Mg diffusion along the Σ3 (112)[1-10] symmetric tilt grain boundary in fcc Al by RPBE (remark: the same calculation in r2SCAN missed its lab check; may depend on the cell's width) -> Mg interstitial/interstitialcy migration energy, [1-10] direction 0.68 eV